Computed values

Within r²SCAN, a Zr dopant on an Y site in Y2CrAgC [P4/mmm, #123] (substitution level 1/12) is found to have a lattice parameter a of 4.987 Å, a lattice parameter c of 3.890 Å, a ⟨dNN⟩ (dopant site, 2-fold coordination) of 2.387 Å and a relative variation of the volume per atom of -1.401 %.
Within PBEsol+U, Zr2Ni2GaSb [I-42d, #122] (remark: doubtful: the gap is so narrow that the bands may be inverted) is found to have an electron band mass of 0.31 m₀.
Within GGA-PBEsol, Al substituting for Pt in L12 MnPt3 [Pm-3m] (1 in 24) (remark: doubtful) is found to have a net spin magnetic moment per cell of 33.39 μB.
Within GGA-PBEsol, FrCrSe2 [R-3m, #166] is found to have a magnetic moment of 0.75 Bohr magnetons per atom.
Within WC, a Pt dopant on an Au site (site 2 of 2) in cesium tetrafluoroaurate(III) [C2/m, #12] (substitution level 1/4) is found to have a net spin magnetic moment per cell of 1 μB and a largest single-site spin moment (m_max) of 0.621 μB.
EuMgBi2 [Fmmm] was studied in r²SCAN, where its density of states N(E) averaged over approximately EF ± 0.4 eV equals 1.928 states/eV per atom, its spin polarisation of the electronic states near the Fermi level equals 92.65 % and its largest single-site spin moment (m_max) equals 6.930 μB.
a (11-20)-oriented Ga4AlN2P3 surface [R3m, #160] (3.6 Å thick layer) was studied in optB88-vdW, where its ionization energy equals 5.98 eV.
Cs2Rb2Cd4SbAs3 [I4mm, #107] was studied in PBEsol+D3(BJ) (remark: doubtful: it includes the strain energy of another functional's geometry), where its energy relative to the composition-weighted average of CsRbCd2Sb2 and CsRbCd2As2 in their P4mm forms equals 10.28 meV atom⁻¹.